HgSc₂Se₂Te₂ (No. 5) by GW (G0W0 from HSE06) => calculated Eg^dir 2.632 eV
Ga₂O₃ (No. 62) by DFT-PBEsol (remark: doubtful: the cells may differ in a second way, such as a distortion that only some of them made, so their differences needn't come from the stated change) => calculated Eg^dir 1.724 eV [expt.: Ga2O3 (β, C2/m): smallest direct gap = 4.9 eV (ARPES)]
RbTlO₂ (No. 160) by r2SCAN+rVV10 => calculated Eg^dir 1.332 eV
chalcopyrite ZnGeAs₂ by PBE0 => calculated Eg^dir 1.616 eV [expt.: band gap = 1.15 eV (chalcopyrite, 300 K)]
zinc blende BeO, (001) biaxial strain, ε = +3% by GLLB-SC => calculated Eg^dir 10.66 eV [expt.: unstrained BeO (P63mc): band gap = 10.6 eV]
LiAuH₂ (No. 166), +3% [0001] uniaxial strain by DFT-HSE06 => calculated Eg^dir 1.079 eV
Cs₄AuCuAs₂ (No. 12) by DFT-r2SCAN => calculated Eg^dir 1.292 eV
GaAlTeS (No. 156) by DD-r2SCANH => calculated Eg^dir 1.958 eV
2H-SiC (No. 186), -4.5% [0001] uniaxial strain by DFT-PBEsol => calculated Eg^dir 3.502 eV [expt.: unstrained SiC (3C, F-43m): smallest direct gap = 5.8 eV (X5v-X1c critical point transition, assigned with band calculation, reflectivity)]
MgHfO3 (R3c), on the lattice of MgTiO3 by r2SCANh => calculated Eg^dir 7.069 eV
CaCdZnTe₂Se (No. 5) by HISS => calculated Eg^dir 2.358 eV
Ti₃Se₂S₄ (No. 12), pressure: 1 GPa by HISS (remark: doubtful) => calculated Eg^dir 1.260 eV